Simulation summary

r²SCAN run on an O vacancy holding one H in amorphous InGaZnO4 of low density (5.53 g/cm³), charge 0, with H bonded to Ga at 1.58 Å, In at 2.13 Å, and 2.59 Å from the nearest O (remark: a learned potential made the glass) finished: H Bader charge = -0.43 e